Compound  Space group  Functional  Enthalpy of formation [eV/atom]
Cs3LiSn4  Cmcm  DFT (r2SCAN)  -0.34